compound; case; method; remark; result
bare amorphous HfO2; reaction Ru(EtCp)2 → Ru(EtCp)* + EtCp* (Ru(EtCp)2 = bis(ethylcyclopentadienyl)ruthenium), 1.19 nm² cell, gas at 10 Pa; transition-state theory on ωB97M-V//r2SCAN+rVV10; "r2SCAN+rVV10 missed its lab check on sticking probabilities; a lower path may exist; crowded by its periodic images; one patch of a glass that a learned potential made"; "Arrhenius activation energy of the reaction from the adsorbed state at 250 °C 2.62 eV; log10[k(250 °C)/s⁻¹] for the adsorbed precursor state reacting -12.0; log10 of the forward rate per site in s⁻¹ at 250 °C, ignoring the reverse reaction -12.1"
bare W(110); "reaction C4H4N* + H2 → pyrrole + H* at a full inhibitor layer of pyrrole (bound by pyrrole → C4H4N* + ½ H2; 4.7 per nm²), 1.48 nm² cell, gas at 10 Pa"; transition-state theory on r2SCAN+rVV10; this method missed its lab check on layers' densities and losses; "Arrhenius activation energy for desorption of the gaseous product at 250 °C 1.52 eV; log10 A (s⁻¹) for desorption of the gaseous product at 250 °C 19.0; 250 °C desorption rate constant of the gaseous product, as log10(k/s⁻¹) 4.3"